DFT results

bare rutile TiO2(110), ordered monolayer of the sulfonic acid C10H5F17O3S (R-SO3H → RSO3* + H*, R = 1H,1H,2H,2H-perfluorodecyl, H* on a surface anion), packing density 3.49 molecules/nm², 2 per supercell
functional: rev-vdW-DF2
remark: this kind of calculation missed its lab check; sensitive to the slab's thickness
monolayer thickness (from the uncoated surface's top atom to the molecules', not counting H): 14.9 Å

clean Ta(110), ordered monolayer of C6H6O (R-OH → RO* + ½ H2, R = phenyl), packing density 5.21 molecules/nm², 2 per supercell
functional: rev-vdW-DF2
remark: this kind of calculation missed its lab check
monolayer thickness (from the uncoated surface's top atom to the molecules', not counting H): 5.5 Å

bare CoSi2(111), ending in a Si-Co-Si trilayer, ordered monolayer of the phosphonic acid C12H27O3P (R-PO(OH)2 → RPO3H* + ½ H2, R = dodecyl), 4.1 molecules per nm², 2 per cell
functional: rev-vdW-DF2
remark: this kind of calculation missed its lab check; a proton has passed between the heads, so the equation gives their average form; includes a rearrangement of the surface
monolayer thickness (from the uncoated surface's top atom to the molecules', not counting H): 13.8 Å

clean Ru(0001), ordered monolayer of the alkyne C12H5F17 (R-C≡CH → RCC* + ½ H2, R = 1H,1H,2H,2H-perfluorodecyl), packing density 3.17 molecules/nm², 2 per supercell
functional: rev-vdW-DF2
remark: this kind of calculation missed its lab check
monolayer thickness (from the uncoated surface's top atom to the molecules', not counting H): 13.7 Å